Calculated properties

Compound	Symmetry	Case	Functional	Remark	Result
PuIn₃	P4/mmm	-	MS0	not the ground state	DOS within ~0.4 eV of E_F 1.956 states/eV per atom; maximum spin magnetic moment on a single atom 5.336 μB
Mg₂VSb₃	Cmcm	-	SCAN	-	DOS within ~0.4 eV of E_F 0.516 states/eV per atom
Pd₃PtCu₄	P4/mmm	ordering with P4/mmm symmetry, 33% of pairs unlike	r2SCAN+SOC	-	DOS within ~0.4 eV of E_F 0.985 states/eV per atom; relative energy E_rel (reference: Im-3m ordering) 5.091 meV atom⁻¹
Hf4AlC3	P63/mmc	+1% biaxial strain in the (11-20) plane	MS-PBEl	-	DOS within ~0.4 eV of E_F 0.218 states/eV per atom
Sc₇P₃	P6₃mc	-	rev-vdW-DF2	-	DOS within ~0.4 eV of E_F 1.007 states/eV per atom
W₄CoP	P4/mcc	-	r²SCAN	-	DOS within ~0.4 eV of E_F 0.434 states/eV per atom
Sc2CrMnCSi2	Cm	Cm order with 100% unlike pairs	v2-sregTM	doubtful	DOS within ~0.4 eV of E_F 0.549 states/eV per atom; spin polarization near E_F -3.62 %; maximum spin magnetic moment on a single atom 1.583 μB
NaLuTe₂	P-6m2	-	r²SCAN	-	DOS within ~0.4 eV of E_F 0.408 states/eV per atom; relative energy E_rel (reference: P63/mmc ordering) 297.6 meV atom⁻¹
Mo₃ReS₆Te₂	Cm	under an applied pressure of 6 GPa	r2SCAN+D3(BJ)	-	DOS within ~0.4 eV of E_F 0.235 states/eV per atom
Cu₃AsS₃Se	Amm2	-	vdW-DF2	-	DOS within ~0.4 eV of E_F 0.272 states/eV per atom
InCr₄NiSe₈	F-43m	-	vdW-DF2	doubtful: the cell isn't fully relaxed	DOS within ~0.4 eV of E_F 0.503 states/eV per atom; spin polarization near E_F -16.23 %; maximum spin magnetic moment on a single atom 2.991 μB
TaNb₂Mo₃	I4/mmm	-	HSE06	-	DOS within ~0.4 eV of E_F 0.593 states/eV per atom
CuCdZn₅O₇	R3m	-	PBEsol	-	DOS within ~0.4 eV of E_F 0.263 states/eV per atom; spin polarization near E_F -13.64 %; maximum spin magnetic moment on a single atom 0.183 μB
CrZr2NbN4	I-4m2	spins alternating (101) planes	PBEsol	-	DOS within ~0.4 eV of E_F 0.431 states/eV per atom; maximum spin magnetic moment on a single atom 2.584 μB; energy referenced to the state obtained from a ferromagnetic (FM) initial guess 62.42 meV per Cr atom
Li₉Zn₂	C2/m	-	PBEsol	-	DOS within ~0.4 eV of E_F 0.401 states/eV per atom
InBi₄Se₇	P-3m1	+1% isotropic strain within the (0001) plane	HSE06+D3(BJ)	doubtful: the average over energy may be far from the value at the Fermi level itself, and can even change the other way	DOS within ~0.4 eV of E_F 0.234 states/eV per atom